DFT results

GGA-PBE run on tetragonal CaAl2S4 in No. 82 finished: density = 2.21 g/cm³, energy above competing phases = 41 meV/atom, cohesive energy = 4.38 eV/atom
GGA-PBEsol run on tetragonal NaBiV2O6 in No. 107 finished: density = 5.69 g/cm³
GGA-PBE run on Eu2NbMoN4 in P2/m finished: density = 9.05 g/cm³, energy above competing phases = 59 meV/atom, cohesive energy = 5.73 eV/atom, states at Fermi level = 0.59 per eV per atom
r2SCAN+rVV10 run on cubic KNa2Sb in No. 225 finished: density = 3.05 g/cm³, cohesive energy = 2.08 eV/atom